Computed values

We ran HSE on the Al_Ga–Ti_Ga complex in beta-Ga2O3 (space group C2/m, no. 12) (charge 0, spin 1/2, on the Ga site with 6 O at a mean 2.00 Å and the Ga site with 6 O at a mean 2.00 Å, about C1 symmetry, nucleus: Al with 6 O at 1.87 to 2.00 Å, part of the defect, 3.04 Å from the atom with the most spin) and found that its quadrupole coupling eQVzz/h of ²⁷Al is -1.90 MHz, its field-gradient asymmetry η is 0.84, its net spin on the atom (in its Voronoi cell) is 0.004 electrons, its net s spin on the atom (in its PAW sphere) is 0.003 electrons and its net p spin on the atom (in its PAW sphere) is 0.001 electrons.